rhombohedral Cu2Ag2Co3(11-20) surface (R3m), slab thickness = 6.5 Å; r2SCAN; magnetic moment 0.8 μB/atom
tetragonal B3As2Sb (I-4m2), Ge_As, 1/10 substitution; SCAN (remark: doubtful: it includes the strain energy of another functional's geometry); substitution energy 1.0 eV
InPt5, (010)-oriented film, roughly 8 Å in thickness, a {110} face of the cubic parent, outermost platinum substituted with palladium; HSE06; density of states within about 0.2 eV of the Fermi level 0.703 states/eV per atom
NaAlSn2O6 (R3); r2SCAN; calculated band gap 2.8 eV
VPt4 (I4/m), (100) surface, 9.2 Å film; r2SCAN; mean distance to the nearest neighbour 2.639 Å; distance between the film's outermost nuclei 8.390 Å; shortest distance between two atoms 2.621 Å
rhombohedral Al2Nb2Ti3C3 (R-3m), neutral V_C (next to 3 Nb and 3 Ti), 40 atoms per supercell; HSE06; density of states within about 0.4 eV of the Fermi level 0.299 states/eV per atom
Zr2Ti2N3 (C2/m); PBEsol; density of states within about 0.2 eV of the Fermi level 0.471 states/eV per atom; shear modulus (Hill average) 126.9 GPa; Young's modulus (Hill average) 319.2 GPa; Poisson's ratio (Hill average) 0.258; longitudinal speed of sound in a polycrystal 7.867 km/s; transverse speed of sound in a polycrystal 4.492 km/s
monoclinic Zn2Pt2Ti (C2/m); BEEF-vdW (remark: doubtful: it includes the strain energy of another functional's geometry); formation energy -0.6 eV/atom
tetragonal GaAuMg2Se4(100) surface (I-42m), slab thickness = 8.9 Å; r2SCAN; surface energy 0.6 J/m2
cubic Cu3Ti5 (Im-3m); HSE06 (remark: doubtful: the average over energy may be far from the value at the Fermi level itself, and can even change the other way); density of states within about 0.4 eV of the Fermi level 1.244 states/eV per atom
hexagonal ordered Ti2Sn0.5Si0.5N (P-6m2), C_N, 1/8 substitution; r2SCAN+SOC; density of states within about 0.4 eV of the Fermi level 0.532 states/eV per atom
beta-FeB4O7, Ge_B (site 2 of 2), 1/16 substitution; vdW-DF2; net spin moment of the cell 15 μB; largest spin moment on one atom 3.408 μB